DFT results

Task: estimate the PBEsol result for a boron interstitial (B_i) in Mo1 Si2 [I4/mmm] (remark: not checked against measurements; may not be converged with the cell's size).
Answer: E_f − E_f,min for B sites, Si-rich limit bounded by zero native defect formation energy 0.51 eV